Calculated properties

crystal & case & functional & remark & O adsorption energy E_ads referenced to gas-phase H2O minus H2 (negative values are exothermic) [eV] \\
\hline
O adsorbed on Si-terminated IrSi(011) & axes b < a < c, 1.3 O atoms/nm², most stable site & RPBE on rescaled rev-vdW-DF2 geometries & the same calculation in rev-vdW-DF2 missed its lab check on pure metals & 0.37 \\